formula, symmetry, case, method, remark, result
orthorhombic FeNi2, Cmmm, -, DFT-LDA, -, average volume per atom 10.3 Å³/atom
tetragonal Mn2Fe3PdNi4, P4mm, -, DFT (PBE), -, electronic DOS in a window of about ±0.2 eV centered on the Fermi energy 0.782 states/eV per atom; spin polarization ratio near the Fermi energy -50.88 %; largest on-site spin moment 3.525 μ_B
NiSi, Pmmn, -2.25% uniaxial strain along [100], PET-OMat-S (machine-learned potential), -, lowest optical-branch frequency at the BZ center (negative for an imaginary mode) 169.1 1/cm
hexagonal SiC (carborundum), P-6m2, -, DFT (PBE), doubtful: it includes the strain energy of another functional's geometry, relative total energy (Imm2 phase taken as zero) 629.1 meV/atom